Computed values

- InGa4AlN6 [P3m1], In_Ga[0] defect (site 2 of 4), 36-atom cell, from the pure elements: TPSS (remark: doubtful: it includes the strain energy of another functional's geometry) formation energy 1.35 eV
- HfZr2N3 [P21/m], V_N[0] defect (next to 3 Hf and 3 Zr), 24-atom cell, from the pure elements: DFT-r2SCAN (remark: doubtful: it includes the strain energy of another functional's geometry) formation energy 3.83 eV
- Sc3AlN4 [R-3m], neutral N vacancy (next to 6 Sc), 32-atom cell, from the pure elements: PET-OMat-S (machine-learned potential) formation energy 3.89 eV
- LiMgH3 [R3c], neutral Mg vacancy, 70-atom cell, from the pure elements: DFT-r2SCAN (remark: doubtful: it includes the strain energy of another functional's geometry) formation energy 6.77 eV